First-principles data

crystal & space group & system & method & remark & result \\
\hline
V2Fe4Ni5Pt & I4mm & - & r²SCAN & doubtful: it includes the strain energy of another functional's geometry & ΔE$_f$ -0.17 eV per atom \\
ScAuO$_3$ & Cmmm & neutral gold self-interstitial, 30-atom supercell, elemental reference states & MACE-MPA-0 (machine-learned potential) & - & energy of formation 2.60 eV \\
Mg$_2$NiAg & P4/mmm & - & PBEsol & - & ΔE$_f$ -0.16 eV per atom \\
(110) MoRu$_2$Ni$_2$ surface & I4mm & 5.5 Å thick film & PBEsol & - & electron work function 4.82 eV \\